The reaction MoF6 → MoF5* + F* on bare amorphous HfO2 (1.19 nm² cell) was studied in r²SCAN+rVV10 (remark: not checked against measurements; one patch of a glass that a learned potential made), where its reaction energy from the separated reactants to the adsorbed products, with the surface annealed equals -3.57 eV.